According to hybrid DFT (HSE06), a neutral O interstitial in SrHOI (P63mc) (32-atom cell) has a computed widest gap in the density of states around EF of 3.487 eV and a computed energy separation between the highest filled and lowest empty states of 3.487 eV. According to DFT (r2SCAN), InAl3PSb3 (Pmm2) has a computed widest gap in the density of states around EF of 0.854 eV and a computed energy separation between the highest filled and lowest empty states of 0.854 eV. At the HISS level, a sheet of MnAs2F12 shows a computed widest gap in the density of states around EF of 5.905 eV, a computed energy separation between the highest filled and lowest empty states of 5.905 eV and a maximum site-projected spin moment of 4.485 μ_B. At the hybrid DFT (HSE06) level, a vanadium-for-Te substitution in a sheet of Te2SeO7 (1 out of 8) shows a computed widest gap in the density of states around EF of 3.253 eV, a computed energy separation between the highest filled and lowest empty states of 3.253 eV, a M_tot per cell of 1 μ_B and a maximum site-projected spin moment of 0.788 μ_B. At the DFT (r2SCAN) level, NaTlO (Pmmn) shows a computed widest gap in the density of states around EF of 0.966 eV and a computed energy separation between the highest filled and lowest empty states of 0.966 eV. Experiment gives undoped MgSiO3 (enstatite, Pbca) a band gap of 8.8 eV (300 K, normal-incidence specular reflectance). At the hybrid DFT (HSE06) level, a Re-for-Si substitution in akimotoite (MgSiO3) (R-3) (1 out of 8) shows a computed widest gap in the density of states around EF of 3.434 eV, a computed energy separation between the highest filled and lowest empty states of 3.434 eV and a M_tot per cell of 3 μ_B. According to DFT-PBEsol, a neutral F vacancy in AuAgF6 (P312) (24-atom cell) (remark: doubtful) has a computed widest gap in the density of states around EF of 0.202 eV. At the hybrid DFT (HSE06) level, ordered Ba0.5Ca0.5Te2 (P4/nbm) shows a computed widest gap in the density of states around EF of 0.915 eV and a computed energy separation between the highest filled and lowest empty states of 0.915 eV.